formula; space group; functional; surface energy σ [J m⁻²]
Mg2Ga2Sb2TeSe(001) surface; Pm; r²SCAN+rVV10; 0.5